Computed values

In6AsSb5 [P3m1] by PBEsol => calculated bandgap 0.00 eV
orthorhombic BaSi2 [Pnma] by LDA (remark: doubtful: it includes the strain energy of another functional's geometry) => E_f -0.37 eV per atom [experimental value: formation enthalpy -36.6 kcal/mol (298 K)]
CsCaP [P4/nmm], -0.5% biaxial strain in the (001) plane by HSE06 => calculated lowest direct band-gap energy E_dir 2.647 eV
NiAs-type IrSb by vdW-DF3-opt2 (remark: without LO-TO splitting) => highest Γ-point phonon frequency 172 1/cm
trigonal Hg2Zn2S3Te [No. 156] by r2SCAN+SOC (remark: doubtful: it includes the strain energy of another functional's geometry) => E_f -0.48 eV per atom
orthorhombic TaWCoRu5 [No. 71] by PET-OMat-S (machine-learned potential) => K0 271 GPa
rhombohedral CuAlF6 [No. 148] by PBEsol+D3(BJ) (remark: doubtful) => hole effective mass mh* harmonically averaged over directions 4.452 m₀
hexagonal BaCuGe [No. 194] by PBEsol (remark: without LO-TO splitting) => highest Γ-point phonon frequency 204 1/cm
tetragonal CsAgSi2 [No. 131] by r2SCAN => cell volume per atom 48.9 Å^3/atom
monoclinic Mg2Zn2Se3Te [No. 8] by HSE06 => calculated bandgap 2.43 eV
rhombohedral Cs3KBeBi2 [No. 160] by PBEsol (remark: doubtful) => relative permittivity εr (electronic contribution, averaged over directions) 5.692, n_avg (long-wavelength limit, mean over directions) 2.386
rhombohedral LaFe2Ge [No. 166] by r2SCAN => cell volume per atom 19.6 Å^3/atom